Computed values

We ran PBEsol on S at the Σ7 (321)[-111] symmetric tilt grain boundary in bcc Mo (one solute atom per 0.93 nm²) (remark: the same calculation in r2SCAN missed its lab check) and found that its E_seg at the most favorable segregation site, relative to a substitutional site in bulk Mo (negative if bound) is -2.17 eV.
We ran RPBE on Sn at the [1-100](11-21) STGB in hcp Ru (tilt axis [1-100], boundary plane (11-21)) (1 solute atom per 0.84 nm²) (remark: only its sign in r2SCAN was checked against measurements) and found that its Rice-Wang change in work of separation per solute atom, solute at its most stable site on either fracture surface (negative if embrittling) is -2.47 eV.
We ran transition-state theory on HSE06-D3(BJ)//r2SCAN+rVV10 on the etch step (*Si)SiI3 + H2O(g) → *SiH + SiI3(OH)(g) (H2O breaking the last Si-Si back bond) on Si(111), with one H on each top Si atom (1.15 nm² cell) (remark: r2SCAN+rVV10 missed its lab check on barriers; a lower path may exist) and found that its base-10 logarithm of the reaction rate in s⁻¹ per unoccupied site, starting from the gaseous reactant at 1 Torr and 25 °C is -27.5, its base-10 logarithm of the reaction rate in s⁻¹ per unoccupied site, starting from the gaseous reactant at 1 Torr and 250 °C is -14.7, its base-10 logarithm of the reaction rate in s⁻¹ per unoccupied site, starting from the gaseous reactant at 1 Torr and 600 °C is -7.8, its log10 of the rate constant in s⁻¹ for reaction from the adsorbed state at 25 °C is -22.1 and its log10 of the rate constant in s⁻¹ for reaction from the adsorbed state at 250 °C is -8.2.
We ran r2SCAN on a Zn atom (neighbours O at 1.90, 2.02, 2.04 and 2.32 Å; H at 1.78 Å; nearest metal Zn at 2.93 Å; 1.78 Å from the defect) at an O vacancy holding two H (charge +1; as two H on metals; the missing O was bonded to 2 In, 1 Ga and 1 Zn; nearest metals Ga at 2.1 Å, In at 2.2 Å, Zn at 2.3 Å, In at 2.5 Å and Zn at 3.2 Å) in glassy InGaZnO₄ (remark: a learned potential made the glass; the structure isn't a minimum in HSE06; the isotropic part lacks core polarization; this form is never the stable one in HSE06) and found that its isotropic value of the ⁶⁷Zn hyperfine A tensor is -34.0 MHz, its ⁶⁷Zn HFC tensor principal value of least magnitude is -19.0 MHz, its ⁶⁷Zn hyperfine coupling A_yy (intermediate-magnitude principal value) is -36.5 MHz and its ⁶⁷Zn HFC tensor principal value of greatest magnitude is -46.5 MHz.
When the reaction O-SiMe2(NMe2)* + H → O-SiMe2(NMeCH2)* + H2 (hydrogen abstraction by a radical; following O-H* + SiMe2(NMe2)2 → O-SiMe2(NMe2)* + HNMe2; the grafted Si is bonded to one O of the surface) on α-cristobalite SiO₂(101) with 4.9 single Si-OH groups per nm² (lateral cell area of 1.63 nm²) is calculated with RPBE//r2SCAN+rVV10 (remark: not checked against measurements), the energy of adsorption before reaction, with negative values for bound states is 0.08 eV, the energy of reaction between isolated reactants and isolated products is -0.51 eV, the reaction energy excluding product desorption (separated reactants to adsorbed products) is -0.51 eV and the desorption energy of the gas-phase product is 0.00 eV.
When Ti on Hf's site next to a vacancy of O in monoclinic HfO2 in P21/c (charge +1, spin 1/2, on the O site with 3 Hf at a mean 2.08 Å, about C1 symmetry, nucleus: Ti with 6 O at 1.96 to 2.28 Å, part of the defect and with the most spin) is calculated with PBEsol on HSE06 geometries (remark: transition-metal guests' couplings missed their lab check; much of the isotropic part may be the PAW potential's error; the orbital term is left out, and may be large), the ⁴⁷Ti Fermi contact term a_iso is 9.30 MHz.